Computed values

compound	space group	system	theory	remark	result
Ga$_{2}$O$_{3}$	R-3c	(0001)-oriented surface, prototype: corundum, slab: 17.9 Å, surface cell: 1×1 (atoms relaxed), layer spacing at cut: 0.60 Å, termination: Ga (both faces), atom: Ga, depth below top atom: 0.99 Å	DFT-r2SCAN	-	out-of-plane displacement Δz from the bulk site (positive outward) -0.05 Å; displacement parallel to the surface from the ideal bulk site 0.00 Å; Bader effective charge Q 1.98 e; shortest gallium-oxygen distance 1.892 Å
NiSi$_{2}$	-	open step edge parallel to [11-2] between (111) terraces, structure: fluorite (C1), reconstruction: none, terrace termination: full Si-Ni-Si layer, step height: one layer, vicinal surface: (597), terrace width: 13.3 Å, edge termination: third lowest in PBEsol energy at mid-range μ, least coordinated atom: Ni (CN 4), Si deficiency relative to bulk and terraces: 1 per period, reported site: Ni (CN 4, cutoff 2.80 Å)	DFT-PBEsol	-	outward relaxation perpendicular to the vicinal surface relative to the bulk-terminated position -0.20 Å; mean bond strain with respect to the bulk crystal -4.8 %; centre of gravity of the occupied d states referenced to the Fermi energy -2.32 eV
CoSi$_{2}$	-	open step edge parallel to [11-2] between (111) terraces, fluorite lattice, no reconstruction, one-layer step on terraces that end in a whole Si-Co-Si layer, (597) vicinal cut with 13.2 Å wide terraces, next-to-lowest-energy edge termination in PBEsol at mid chemical potentials whose lowest-coordinated atom is Si with 5 neighbours, stoichiometric edge, for the one Si atom having 9 neighbours within 2.76 Å	DFT-PBEsol	-	outward relaxation perpendicular to the vicinal surface relative to the bulk-terminated position -0.04 Å; mean bond strain with respect to the bulk crystal -1.0 %
Rh	Fm-3m	kink in the {100}-microfaceted close-packed step (A step) on the (111) surface, unreconstructed, from vicinal (659), kink spacing 9.3 Å, terrace width 8.8 Å, averaged over Rh atoms with coordination number 7 (cutoff 3.20 Å)	DFT-PBEsol	-	outward relaxation perpendicular to the vicinal surface relative to the bulk-terminated position -0.12 Å; mean bond strain with respect to the bulk crystal -2.1 %; centre of gravity of the occupied d states referenced to the Fermi energy -2.34 eV
Ni	Fm-3m	kink in the {100}-microfaceted close-packed step (A step) on the (111) surface, unreconstructed, from vicinal (9 7 13), kink spacing 6.1 Å, terrace width 8.2 Å, averaged over Ni atoms with coordination number 10 (cutoff 2.94 Å)	DFT-PBEsol	-	outward relaxation perpendicular to the vicinal surface relative to the bulk-terminated position 0.04 Å; mean bond strain with respect to the bulk crystal -0.1 %; centre of gravity of the occupied d states referenced to the Fermi energy -1.89 eV; atomic magnetic moment 0.67 μ_B
NiGa	Pm-3m	(111)-oriented surface, 16.6 Å slab cleaved between layers 0.83 Å apart to expose Ga and Ni on opposite faces, positions optimized in the 1×1 cell, nickel lying 0.87 Å below the highest atom of the gallium face	DFT-r2SCAN	-	out-of-plane displacement Δz from the bulk site (positive outward) -0.04 Å; displacement parallel to the surface from the ideal bulk site 0.00 Å; Bader effective charge Q -0.45 e; shortest nickel-gallium distance 2.435 Å
Co	Fm-3m	open step edge parallel to [11-2] between (111) terraces, vicinal (132), 4.9 Å terraces, step height 1 ML, no reconstruction, Co site with CN = 10 for r$_{cut}$ = 2.94 Å	DFT-PBEsol	-	outward relaxation perpendicular to the vicinal surface relative to the bulk-terminated position 0.03 Å; mean bond strain with respect to the bulk crystal -0.3 %; centre of gravity of the occupied d states referenced to the Fermi energy -2.14 eV; atomic magnetic moment 1.67 μ_B
TiO$_{2}$	I4$_{1}$/amd	(110)-oriented surface, anatase structure, 16.0 Å slab, relaxed in the 1×1 cell, cut between atomic planes 1.34 Å apart, with Ti and O outermost on both sides, for the Ti atom 0.95 Å below the outermost atom	DFT-r2SCAN	may depend on the slab's thickness; the clean faces are a reconstruction, which may need heat to form	out-of-plane displacement Δz from the bulk site (positive outward) 0.26 Å; displacement parallel to the surface from the ideal bulk site 1.54 Å; Bader effective charge Q 2.28 e; shortest titanium-oxygen distance 1.803 Å